Calculated properties

Task: estimate the GGA-PBEsol result for Re_Al in CsCl-type ruthenium aluminide (remark: not checked against measurements).
Answer: principal value of the isotropic elastic dipole tensor, P (positive = expansive) 2.9 eV